compound & space group & case & functional & remark & substitution energy [eV] \\
\hline
Al$_{5}$Ni$_{2}$Ti & #10 & In substitutional on Al (site 3 of 4), 1 in every 20 substituted & BEEF-vdW & doubtful: it includes the strain energy of another functional's geometry & 1.12 \\